Computed values

Within HSE06 on r2SCAN geometries, an H atom (of a hydroxyl; nearest O at 0.981 and 1.73 Å; its O has In at 2.23 Å (which has 6 O), In at 2.31 Å (6 O), In at 2.32 Å (7 O)) at interstitial H (charge -1; as a hydroxyl; nearest metals In at 2.5 Å, In at 2.6 Å, In at 2.7 Å, Zn at 2.8 Å and In at 2.8 Å) in amorphous In-Ga-Zn-O (In:Ga:Zn = 3:1:1) (remark: such values missed their lab check, which had only other elements; a learned potential made the glass; metals trap two of the electrons, and in HSE06 such forms are almost never as stable as charge +1; includes a lasting rearrangement of the glass) is found to have a quadrupole coupling C_Q of ²H of 0.242 MHz and a field-gradient asymmetry η of 0.01.

Within B3LYP-D4/C-PCM, the second intermediate in the aqueous cleavage of the Ge-Ge bond of Ge(GeH3)(OH)2-GeH3 (a cluster model of germanium) by F⁻ with NH4⁺ (3 further explicit waters, etchant at 1 mol/L, its parts already together, associative path; at this point: with the bond broken and a new group on the center) is found to have a Ge-Ge distance (bond to the leaving group) of 4.197 Å, a Ge-F distance (new bond) of 1.798 Å and an angle between the new bond and the bond to the leaving group of 125 degrees.

the gas-phase reaction AlEt2Cl + HF → AlEt2F + HCl was studied in r2SCAN-D4//PBE0-D3(BJ) (remark: not checked against measurements; the saddle lies below the separated products; the reactants first form a complex; the barrier from the reactants' complex may be much higher), where its activation enthalpy at 298 K (one step, from separated reactants) equals -53.7 kJ/mol.

Within transition-state theory on rev-vdW-DF2//r2SCAN+rVV10, MoO2Cl2 adsorbed on a full inhibitor layer of ethanethiol (bound by EtSH → C2H5S* + ½ H2; 5.9 per nm²) on clean Mo(110) (1.54 nm² supercell) (remark: not checked against measurements; it binds more strongly between the inhibitors; the adsorbed precursor is ionized, so this holds only at about one per cell; with estimated vibrations) is found to have a Arrhenius activation energy of molecular desorption (400 °C) of 0.91 eV, a log10 of the rate constant of molecular desorption in s⁻¹ (250 °C) of 7.6, a log10 of the rate constant of molecular desorption in s⁻¹ (400 °C) of 9.6 and a log10 of the rate constant of molecular desorption in s⁻¹ (550 °C) of 10.8.

Within r2SCAN+rVV10, layered hexagonal (held flat) Al0.75Sc0.25N with Ca on 12.5% of the cation sites and compensating vacancies on 4.17% of the N sites (stress-free, one quasi-random Al30Sc12Ca6N46 cell) (remark: an electronic state is unsure) is found to have an effective coordination number of N of 4.2 and a mean bond length of N of 2.005 Å.

Within transition-state theory on ωB97M-V//r2SCAN+rVV10, the reaction O-H* + Hf(NMe2)4 → O-Hf(NMe2)3* + HNMe2 (Hf(NMe2)4 = tetrakis(dimethylamido)hafnium) at a full inhibitor layer of butylphosphonic acid (bound by BuPO3H2 + OH* → PC4H10O3* + H2O; 3.4 per nm²) on a-SiO2 with an OH site density of 4.1 sites/nm² (cell footprint 1.45 nm², gas pressure set to 10 Pa) (remark: not checked against measurements; from a constrained structure, not a true saddle; one patch of a glass that a learned potential made; the final products' energy is unknown; the slab has a lower form; with estimated vibrations) is found to have a log10 of the net rate per site in s⁻¹, ignoring competing reactions (150 °C) of -48.8, a log10 of the net rate per site in s⁻¹, ignoring competing reactions (250 °C) of -40.5 and a log10 of the net rate per site in s⁻¹, ignoring competing reactions (350 °C) of -34.8.

Within PBEsol ΔSCF on HSE06 geometries, an added N atom (bonded to 2 Si at 1.63 Å with an angle of 140°; 0.1 Å into the Si0.5Ge0.5 from the interface) at an O vacancy with added N (charge -1; 0.1 Å into the Si0.5Ge0.5 from the interface) in a stack of SiO2/strained-Si0.5Ge0.5(001) (in-plane lattice constant of Si) (remark: atoms' shifts narrowly missed their lab check; one small model of the interface; the alloy is an ordered stand-in; includes a wider rearrangement of the stack; atoms move off their sites) is found to have a core-level N 1s binding energy (from the valence band maximum of Si0.5Ge0.5, calibrated to one measured line) of 395.47 eV.

Within HSE06-D3(BJ)//r2SCAN+rVV10, the etch step *GaF3 + HCl(g) → *GaF3-Cl + H (on 1 O) (HCl splitting its H-Cl bond) on fluorinated β-Ga2O3(010), with 2.9 terminal F and 8.7 bridging F per nm² (1.37 nm² surface cell) (remark: not checked against measurements; the surface is metastable, as it has a lower form) is found to have an adsorption energy before reaction (negative if bound) of -0.62 eV and an energy of the same dissociation (from the separated reactants to its lowest product found, which may be bonded otherwise than in the equation) of -1.03 eV.